We ran PET-MAD (a learned potential) on Si hopping along Si³⁺-O-Si⁴⁺ in amorphous SiO2 with an oxygen vacancy (across 2: Si-O-Si 117°) at +0.2% strain and found that its ΔE of the hop is 0.0474 eV and its diffusion barrier is 0.895 eV.